With r2SCAN, we obtain for Sc5As4Te (space group Immm) a N(E_F) of 0.21 per eV per atom.
With r2SCAN, we obtain for ordered ScMg0.5Hg0.5 (space group Fm-3m) an imaginary dielectric function ε_2 (interband only) at 3 eV of 10 and an imaginary dielectric function ε_2 (interband only) at 5 eV of 7.0.
Calculations on Pd6NbTi (space group P4/mmm) with r2SCAN yield an occupation n_3d per Ti atom of 2.7, a centroid of the occupied Ti 3d PDOS (E_F = 0) of -2.81 eV, an occupation n_4d per Nb atom of 4.0, a centroid of the occupied Nb 4d PDOS (E_F = 0) of -3.49 eV, an occupation n_4d per Pd atom of 9.2 and a centroid of the occupied Pd 4d PDOS (E_F = 0) of -3.89 eV.
Calculations on AgRb6I5 (space group C2/m) with r²SCAN+rVV10 yield an average Rb Bader charge of 0.81 e, an average Ag Bader charge of -0.74 e and an average I Bader charge of -0.83 e.
Calculations on CuSb2F8 (space group C2/m) with r²SCAN+U+rVV10 yield a mean atomic volume of 15.0 Å^3/atom.
With r²SCAN+rVV10, we obtain for recoil-free γ-ray resonance absorption by neptunium-237 in NpSb (space group P4/mmm) a chemical isomer shift of neptunium with respect to NpAl2 of 15 mm/s.
Calculations on MoTlF6 (space group C2/m) with r²SCAN+U yield a mean local plus induced spin moment per Mo atom of 1 μB.
With r2SCAN, we obtain for HfZrCSb (space group P63mc) a L* (CIELAB colour) of 77, a color coordinate a* of 5, a b* (CIELAB color) of 7 and a CIELAB chroma C* of 9.
With r2SCAN, we obtain for BiIrTi (space group F-43m) a calculated volume deformation potential of the minimum direct band gap of -7.77 eV and a bulk modulus of 151 GPa.
Calculations on GaZnSr6 (space group I4/mmm) with r2SCAN yield a G of 12.3 GPa, a modulus of elasticity of 30.1 GPa, a Poisson's ratio σ of 0.22, a theoretical density of 3.28 g/cc, a bulk modulus of 18.0 GPa and a universal anisotropic index of 0.26.
With r²SCAN+rVV10, we obtain for KLiPaTe3 (space group Cmcm) a largest magnetic moment from the spin density integrated over an atomic sphere of 1.07 μB and a ΔE (lowest non-altermagnetic order minus lowest altermagnetic order) of -3.2 meV per magnetic atom.
With r²SCAN+rVV10, we obtain for AlInCu2Te4 (space group I-4) a single-crystal elastic constant C16 of 0.2 GPa.
Calculations on AgAs3O8 (space group C2/m) with r2SCAN yield a bulk modulus of 47 GPa.
Calculations on Rh3Ti2Sc (space group P4/mmm) with r2SCAN yield a G of 53.3 GPa, a modulus of elasticity of 144 GPa, a Poisson's ratio σ of 0.36, a theoretical density of 8.07 g/cc, a bulk modulus of 167 GPa and a universal anisotropic index of 0.18.
With r²SCAN+U, we obtain for Sr2CoWO6 (space group C2/m) a net magnetization of 0.00 μB per atom.
With r²SCAN+rVV10 shifted to the HSE06 gap, we obtain for SiAs (space group Cmc21) a RI at 589 nm (along a) of 3.62, a refractive index at 589 nm for light polarized along b of 3.55 and a refractive index along the c axis at 589 nm of 3.41.
With r²SCAN+rVV10 shifted to the HSE06 gap, we obtain for ErPbTlCl6 (space group P-31c) a long-wavelength index of refraction of 1.86, an ε_∞ of 3.48, a real part of the complex refractive index at 589 nm of 1.91, a long-wavelength birefringence of 0.051, a refractive-index anisotropy at 589 nm of 0.056 and a ν_d of 25.
With r²SCAN+rVV10 shifted to the HSE06 gap, we obtain for EuNa4Ge2Te6 (space group C2) a n(589 nm) nearly ⊥ bc of 2.44, a RI at 589 nm (8° from the c axis) of 2.42 and a n(589 nm) at 8° from the b axis of 2.52.
Calculations on ZnAg2Li2F6 (space group C2/m) with r2SCAN yield a minimum lithium–fluorine bond distance d_min of 2.00 Å, a minimum zinc–fluorine bond distance d_min of 2.01 Å and a minimum silver–fluorine bond distance d_min of 2.43 Å.
With r2SCAN, we obtain for hexagonal Cu3P a theoretical density of 7.49 g/cc. As measured, it has a density of 7.15 g/cm³.
With r²SCAN+U, we obtain for OsCuRaO5 (space group C2/c) a DOS at the Fermi level (SOC included) of 0.28 per eV per atom.
Calculations on ordered Hf0.75Ti0.25P (space group P3m1) with r2SCAN yield an imaginary dielectric function ε_2 (interband only) at 0.5 eV of 49, an imaginary dielectric function ε_2 (interband only) at 0.75 eV of 42, an imaginary dielectric function ε_2 (interband only) at 1 eV of 35, an imaginary dielectric function ε_2 (interband only) at 1.25 eV of 30, an imaginary dielectric function ε_2 (interband only) at 1.5 eV of 25 and an imaginary dielectric function ε_2 (interband only) at 2 eV of 19.
Calculations on BaSnP2 (space group I-42d) with r²SCAN+rVV10 yield a minimum tin–phosphorus bond distance d_min of 2.50 Å and a minimum barium–phosphorus bond distance d_min of 3.22 Å.
With r²SCAN+rVV10, we obtain for Sr6Bi2P (space group P21/c) an occupation n_6s per Bi atom of 1.9, a VBM-referenced center of mass of the occupied Bi 6s partial DOS of -10.71 eV, an occupation n_6p per Bi atom of 4.9, a VBM-referenced center of mass of the occupied Bi 6p partial DOS of -2.17 eV, an occupation n_3p per P atom of 5.0 and a VBM-referenced center of mass of the occupied P 3p partial DOS of -2.30 eV.